Calculated properties

With PBEsol+DMFT, we obtain for Mn-site Ni in H₂MnPCO₆ (C2/m) (1 in every 4 substituted) a largest lasting moment of a d shell in the paramagnet of 4.887 μB and a largest instantaneous moment of a d shell of 4.898 μB. Calculations on Al₃In₅P₈ (Cm) with r2SCAN meta-GGA yield a lattice constant a of 27.56 Å, a lattice constant b of 4.045 Å and a lattice constant c of 7.019 Å. Calculations on the (101̄1) facet of Co₆Ge₆V (P6/mmm) (11.2 Å thick film) with PET-OMat-S (machine-learned potential) yield a surface energy of 1.45 J/m2. Calculations on a neutral Ge-on-Si antisite (3-fold site) in HfGeSiN4 (Cm) (28-atom cell) with DD-r2SCANH yield a calculated widest gap near the Fermi level of 2.690 eV and a calculated gap between filled and empty levels of 2.690 eV. Calculations on Hf₂N₂O (I4/mmm) with HSE06 hybrid DFT yield a lattice constant a of 3.990 Å, a lattice constant c of 10.88 Å, a density of 7.692 g/cm³, a mean distance to the nearest neighbour of 2.022 Å and a mean distance from Hf to its 5 nearest neighbours of 2.101 Å. Calculations on the (0001) facet of Cu₃Ga₃Rh (P6₃/m) (8.2 Å thick film) with HISS yield a calculated band gap of 0.00 eV. Calculations on the (112̄0) facet of AlSr (R3̄m) (6.7 Å thick film) with DFT-LDA yield a density of states within about 0.2 eV of the Fermi level of 0.871 states/eV per atom. With vdW-DF2, we obtain for Nb substituting for Cu in spinel GeCu2O4 (I41/amd) (1 in 8) (remark: doubtful) a net spin moment of the cell of 0.409 μB and a largest spin moment on one atom of 0.531 μB. With DFT (PBEsol), we obtain for the (1 1 0) facet of Ag₄AuBa₅ (P4/mmm) (8.5 Å thick film) a work function of 2.50 eV. With DFT (PBEsol), we obtain for Al-site As in double perovskite AlO₆Sr₂Ta (1 in every 4 substituted) (remark: doubtful) a calculated widest gap near the Fermi level of 1.484 eV. With MACE-MPA-0 (machine-learned potential), we obtain for the neutral N vacancy (site 5 of 5) in CHf₃N₅Zr₃ (P3m1) (36-atom supercell, referenced to the pure elements) a formation energy of 3.42 eV. Calculations on Ga₆S₃Se₂Te (P3m1) with HSE06+D3(BJ) yield a calculated widest gap near the Fermi level of 0.891 eV and a calculated gap between filled and empty levels of 0.891 eV.